Q: What does DFT-PBEsol give for Y2Ag2MgGa2 [P-1] (P-1 order)?
A: The E$_f$ is -0.40 eV per atom.

Task: estimate the r2SCAN+D3(BJ) result for C$_4$H$_3$N$_3$ [Pc] (pressurized to 1.5 GPa).
Answer: lowest zone-centre optic mode frequency (negative when imaginary) 73.40 1/cm

Task: estimate the DFT-PBEsol result for ordered CdGa$_{1.5}$Al$_{0.5}$In [C2/m] (remark: without LO-TO splitting).
Answer: highest Γ-point phonon frequency 183 1/cm

Q: What does DFT-HSE06 give for PbHg$_4$Se$_5$ [I-4m2]?
A: The calculated min. direct gap is 0.498 eV.

Task: estimate the TASK result for NbRu4Co3 [Cmm2] (at 1.5 GPa).
Answer: net magnetic moment μ 0.55 μB per atom

Task: estimate the MACE-MPA-0 (machine-learned potential) result for Zr$_2$FeCo [P4/mmm].
Answer: V/N 16.1 Å^3/atom

Task: estimate the DFT-r2SCAN result for ZrNiGe$_2$ [P4/nmm].
Answer: V/N 16.1 Å^3/atom

Q: What does WC give for SnMg$_5$Se$_4$Te$_2$ [P3m1]?
A: The E$_f$ is -0.92 eV per atom.

Task: estimate the r2SCAN+rVV10 result for Rh$_3$Ni$_3$Ru$_2$Al$_8$ [P4/mmm] (ordered, space group P4/mmm, 83% unlike pairs).
Answer: E$_f$ -0.87 eV per atom

Q: What does DFT (LDA) give for MnZn$_{12}$ [Im-3]?
A: The density of states within about 0.4 eV of the Fermi energy is 0.430 states/eV per atom, the electron spin polarization in an energy window around E$_F$ is -8.62 % and the highest spin moment of any atom is 2.357 μ_B.

Q: What does r2SCAN+rVV10 give for MoPt$_3$S$_8$ [C2/m]?
A: The E$_f$ is -0.50 eV per atom.

Q: What does OFR2 give for Zr$_3$Ti$_2$Si$_3$ [Cmcm]?
A: The calculated band gap is 0.00 eV.